Computed values

r2SCAN gives a (112̄0)-oriented Al₃NiCo₃ surface (space group R3m, No. 160) (6.6 Å film) an electronic density of states near the Fermi level (within about 0.2 eV) of 0.641 states/eV per atom, a spin polarization near EF of -32.55 % and a largest local spin magnetic moment μ_spin of 1.939 μB. r2SCAN+SOC gives CaZrIr2 (space group P4/mmm) an electronic density of states near the Fermi level (within about 0.2 eV) of 0.311 states/eV per atom and a mean carrier speed at the Fermi energy of 7.250 10⁵ m/s. rVV10 gives a (100) film of SnIrCa (about 11 Å thick (on the ordered crystal's own axes)) an electronic density of states near the Fermi level (within about 0.2 eV) of 0.615 states/eV per atom. WC gives a (101)-oriented Ga₄RhSc₅ surface (space group P4/mmm, No. 123) (12.9 Å film) (remark: doubtful) an electronic density of states near the Fermi level (within about 0.2 eV) of 0.573 states/eV per atom. PBEsol gives Co2Sb3 (space group R-3c) an electronic density of states near the Fermi level (within about 0.2 eV) of 0.801 states/eV per atom, a Hill shear modulus of 52.28 GPa, a VRH-averaged elastic modulus E of 136.9 GPa, an elastic tensor component C11 of 177.4 GPa, an elastic tensor component C12 of 84.45 GPa and an elastic tensor component C13 of 97.88 GPa. rMS-RPBEl predicts that a (101̄0)-oriented AuV₆ surface (space group R3̄, No. 148) (16.1 Å film) has an electronic density of states near the Fermi level (within about 0.2 eV) of 1.057 states/eV per atom. r2SCAN predicts that the (110) surface of Mg4ScZn5 (space group P4/mmm) (6.9 Å film) (remark: doubtful: the cells may differ in a second way, such as a distortion that only some of them made, so their differences needn't come from the stated change) has an electronic density of states near the Fermi level (within about 0.2 eV) of 0.526 states/eV per atom. HSE06 gives a (110)-oriented GaZnRhIr surface (space group F4̄3m, No. 216) (6.3 Å film) an electronic density of states near the Fermi level (within about 0.2 eV) of 0.358 states/eV per atom. PBEsol predicts that the (100) surface of MnCo (space group Pmma) (9.7 Å film) has an electronic density of states near the Fermi level (within about 0.2 eV) of 1.325 states/eV per atom. N12 gives a (110) film of ZnSr₂Ba (about 8 Å thick (on the ordered crystal's own axes)) an electronic density of states near the Fermi level (within about 0.2 eV) of 1.183 states/eV per atom. HSE12s gives a (001) film of Sn₂Pd₈Pt (about 12 Å thick (on the ordered crystal's own axes), with Au for the outermost Pd) (remark: doubtful) an electronic density of states near the Fermi level (within about 0.2 eV) of 0.433 states/eV per atom. r2SCAN predicts that Sc₄Y₅Mg (space group P4/mmm, No. 123) has an electronic density of states near the Fermi level (within about 0.2 eV) of 1.591 states/eV per atom. PBEsol gives a (101)-oriented Co₂CsS₂ surface (space group I4/mmm, No. 139) (3.6 Å film) an electronic density of states near the Fermi level (within about 0.2 eV) of 0.950 states/eV per atom, a spin polarization near EF of -52.25 % and a largest local spin magnetic moment μ_spin of 0.428 μB. r2SCAN+rVV10 gives a (100)-oriented W₂Nb surface (space group Cmmm, No. 65) (4.8 Å film) an electronic density of states near the Fermi level (within about 0.2 eV) of 1.035 states/eV per atom. HSE06 predicts that a (110) film of Sc₅GeS₄ (about 12 Å thick ({210} on the underlying cubic axes), with Lu for the outermost Sc) has an electronic density of states near the Fermi level (within about 0.2 eV) of 0.379 states/eV per atom. PBEsol predicts that a (11-20) film of Zr₄CSb₂As (about 7 Å thick, with Bi for the outermost Sb) has an electronic density of states near the Fermi level (within about 0.2 eV) of 0.641 states/eV per atom. HSE06 gives the (010) surface of IrCo5 (space group Cm) (3.8 Å film) an electronic density of states near the Fermi level (within about 0.2 eV) of 0.189 states/eV per atom, a spin polarization near EF of 0.46 % and a largest local spin magnetic moment μ_spin of 2.294 μB. PBEsol gives Cu2RhSe4 (space group P2/m) an electronic density of states near the Fermi level (within about 0.2 eV) of 0.397 states/eV per atom, a Hill shear modulus of 29.08 GPa, a VRH-averaged elastic modulus E of 79.47 GPa, an isotropic Poisson ratio (VRH) of 0.366, a longitudinal wave speed cL in a polycrystal of 4.429 km s⁻¹ and a shear sound speed (polycrystalline) of 2.035 km s⁻¹. PBEsol gives a (101̄0)-oriented HfMnSb₂ surface (space group P3̄m1, No. 164) (13.7 Å film) an electronic density of states near the Fermi level (within about 0.2 eV) of 0.647 states/eV per atom, a spin polarization near EF of -1.65 % and a largest local spin magnetic moment μ_spin of 3.521 μB. r2SCAN predicts that the (101) surface of HfVAu4 (space group P4/mmm) (12.8 Å film) has an electronic density of states near the Fermi level (within about 0.2 eV) of 0.570 states/eV per atom, a spin polarization near EF of 19.34 % and a largest local spin magnetic moment μ_spin of 2.487 μB. vdW-DF-C09 gives the (010) surface of Au2Ag7Ga2 (space group C2/m) (12.0 Å film) an electronic density of states near the Fermi level (within about 0.2 eV) of 0.333 states/eV per atom. r2SCAN gives a (100)-oriented Au₂CoLa₅ surface (space group Pbam, No. 55) (4.5 Å film) an electronic density of states near the Fermi level (within about 0.2 eV) of 1.291 states/eV per atom. r2SCAN+rVV10 predicts that a (100)-oriented RuTi₂B₂ surface (space group P4/mbm, No. 127) (8.7 Å film) has an electronic density of states near the Fermi level (within about 0.2 eV) of 0.693 states/eV per atom. PBEsol gives a (110) film of FeCo (about 8 Å thick, with Ru for the outermost Fe) an electronic density of states near the Fermi level (within about 0.2 eV) of 0.980 states/eV per atom, a spin polarization near EF of -32.27 % and a largest local spin magnetic moment μ_spin of 2.774 μB.